Calculated properties

We ran rVV10 on HISTi in R3m and found that its lowest optical phonon at the zone centre (negative if imaginary) is 121.2 cm⁻¹, its onset of strong absorption (10 per μm) is 1.289 eV, its reflectance at 589 nm is 43.48 %, its refractive index at 589 nm is 4.540, its extinction coefficient at 589 nm is 1.199 and its refractive index at 193 nm is 1.330.
We ran DFT-PBEsol on Ca3O7Re2 in I4/mmm and found that its lowest optical phonon at the zone centre (negative if imaginary) is -151.9 cm⁻¹.
We ran MACE-MPA-0 (machine-learned potential) on AsCdSbSn in Cc and found that its lowest optical phonon at the zone centre (negative if imaginary) is 27.37 cm⁻¹.
When F6KLiV in P312 is calculated with CHGNet 0.3.0 (machine-learned potential), the lowest optical phonon at the zone centre (negative if imaginary) is -148.2 cm⁻¹.
We ran DFT-r2SCAN on Sr2PdPt5Al4 in Cmmm and found that its lowest optical phonon at the zone centre (negative if imaginary) is 48.26 cm⁻¹.
We ran DFT-HSE06 on AuInSTe in R3m and found that its lowest optical phonon at the zone centre (negative if imaginary) is 31.02 cm⁻¹.
We ran SevenNet-l3i5 (machine-learned potential) on AlO6Sc2V in R3 and found that its lowest optical phonon at the zone centre (negative if imaginary) is 14.93 cm⁻¹.
We ran PET-MAD-S 1.6 (machine-learned potential) on BiIn3Te4 in I4/mmm and found that its lowest optical phonon at the zone centre (negative if imaginary) is 32.84 cm⁻¹.
When C8H6CrSe4 in P-1 is calculated with rVV10, the lowest optical phonon at the zone centre (negative if imaginary) is 26.05 cm⁻¹.
When FeS4Ti2 in Fd-3m is calculated with SevenNet-l3i5 (machine-learned potential) (remark: not the ground state), the lowest optical phonon at the zone centre (negative if imaginary) is 48.18 cm⁻¹.
We ran PET-OMat-S (machine-learned potential) on CrSe4V4 in I4/m and found that its lowest optical phonon at the zone centre (negative if imaginary) is 101.0 cm⁻¹.
When Cd2PtSSe2 in P-3m1 is calculated with PET-OMAD-S (machine-learned potential), the lowest optical phonon at the zone centre (negative if imaginary) is 55.70 cm⁻¹.
We ran MACE-MPA-0 (machine-learned potential) on GaIn6N2Sb5 in R3m and found that its lowest optical phonon at the zone centre (negative if imaginary) is -172.6 cm⁻¹.
When V3Ga3Al2 in Pmmm is calculated with DFT-PBEsol, the lowest optical phonon at the zone centre (negative if imaginary) is 117.8 cm⁻¹.
When AgHfTa in P4/nmm is calculated with PET-OMAD-S (machine-learned potential), the lowest optical phonon at the zone centre (negative if imaginary) is 70.12 cm⁻¹.
When C15 CaIr2 in Fd-3m is calculated with DFT-r2SCAN, the lowest optical phonon at the zone centre (negative if imaginary) is 62.00 cm⁻¹.
When Ge in C2/m is calculated with DFT-r2SCAN, the lowest optical phonon at the zone centre (negative if imaginary) is 56.04 cm⁻¹.
We ran r²SCAN+D3(BJ) on C4F6 in R-3m (+3% biaxial strain in the (0001) plane) and found that its lowest optical phonon at the zone centre (negative if imaginary) is -38.97 cm⁻¹.
We ran DFT-r2SCAN on BiCa2I in P4/mmm and found that its lowest optical phonon at the zone centre (negative if imaginary) is 43.48 cm⁻¹.
When AgBaSbSr in F-43m is calculated with DFT-PBEsol, the lowest optical phonon at the zone centre (negative if imaginary) is 58.63 cm⁻¹, the onset of strong absorption (10 per μm) is 0.535 eV, the reflectance at 589 nm is 42.58 %, the refractive index at 589 nm is 4.048, the extinction coefficient at 589 nm is 1.648 and the refractive index at 193 nm is 0.894.
When HfMo2S8 in P-3m1 is calculated with rVV10, the lowest optical phonon at the zone centre (negative if imaginary) is -30.04 cm⁻¹.
We ran DFT-PBEsol on MgSc2Se4 in P-42m and found that its lowest optical phonon at the zone centre (negative if imaginary) is 59.21 cm⁻¹, its mean electronic relative permittivity is 5.686, its long-wavelength refractive index (mean over directions) is 2.385 and its birefringence (extraordinary less ordinary index) is -0.101.
We ran GFN1-xTB (tight binding) on Cu7Sn in Fm-3m and found that its lowest optical phonon at the zone centre (negative if imaginary) is 70.47 cm⁻¹.
We ran DFT-PBEsol on a free-standing 2D crystal of S2Zr and found that its lowest optical phonon at the zone centre (negative if imaginary) is 159.7 cm⁻¹.
When HgO6Ta2 in P42/mnm is calculated with BEEF-vdW, the lowest optical phonon at the zone centre (negative if imaginary) is 38.33 cm⁻¹.
When Al2As2Ga2InN3 in Cm is calculated with SevenNet-l3i5 (machine-learned potential), the lowest optical phonon at the zone centre (negative if imaginary) is 67.30 cm⁻¹.
We ran PET-OMat-S (machine-learned potential) on ZrNiSi in P63mc and found that its lowest optical phonon at the zone centre (negative if imaginary) is 146.0 cm⁻¹.
When hexagonal B2V (-2.4% (0001) biaxial strain, out-of-plane dimension fixed) is calculated with DFT-r2SCAN, the lowest optical phonon at the zone centre (negative if imaginary) is 512.0 cm⁻¹.
We ran DFT-PBEsol on HfO6Pb2Zr in Fm-3m and found that its lowest optical phonon at the zone centre (negative if imaginary) is -178.3 cm⁻¹.
When Cr2Ge4SeTe5 in C2/m is calculated with SevenNet-0 (machine-learned potential), the lowest optical phonon at the zone centre (negative if imaginary) is -29.95 cm⁻¹.
When Nb3Pt2W3 in Pmm2 is calculated with DFT-HSE06, the lowest optical phonon at the zone centre (negative if imaginary) is 60.45 cm⁻¹.
When urea phase IV (CH4N2O) (pressurized to 1 GPa) is calculated with PET-MAD-S 1.6+D3(BJ) (machine-learned potential), the lowest optical phonon at the zone centre (negative if imaginary) is 58.88 cm⁻¹.